DFT results

| Compound | Space group | Theory | Result |
|---|---|---|---|
| ordered Cs2Ga2.5Al0.5 | C2, No. 5 | r2SCAN | electron occupation of the 3p subshell per aluminum atom 2.2; centroid of the occupied Al 3p PDOS (E_VBM = 0) -2.85 eV |
| BaLa2Co | C2/m | r2SCAN | volume per atom 37.3 Å³/atom |
| MgRhTeO6 | P-31c, No. 163 | HSE06 | computed bandgap 0.71 eV |
| BaSr2RhO6 | P21/c, No. 14 | r2SCAN | net magnetization 0.00 μB per atom |
| In(IO3)3 | P63 | r2SCAN | B/G 1.98; compressional wave velocity 3.07 km s⁻¹; S-wave velocity V_S 1.69 km s⁻¹; mean sound velocity v_m 1.88 km s⁻¹; θ_Debye 221 K; κ_min 0.56 W m-1 K-1 |
| ordered RbI0.25Br0.5Cl0.25 | Imma, No. 74 | r2SCAN+rVV10 | principal EFG component V_zz at the I site -1.77 ×10²¹ V/m²; I quadrupolar asymmetry parameter η_Q 0.29; I quadrupolar coupling constant C_Q (absolute value) 29.5 MHz; highest I NQR frequency 8.70 MHz; principal EFG component V_zz at the Cl site 0.57 ×10²¹ V/m²; Cl quadrupolar asymmetry parameter η_Q 0.28 |
| niobium(IV) diphosphate | P21, No. 4 | r2SCAN | hole effective density of states (Nv) at 300 K 1.9e+20 cm⁻³; splitting between the top valence band and the next same-spin band 0.01 eV |
| Rb2AcPaTe4 | P2/m, No. 10 | r2SCAN+rVV10 | net magnetization 0.00 μB per atom |